argutite (germania), (001) plane strained biaxially by +3% by PBEsol → strain component in the direction normal to (001) -1.648 %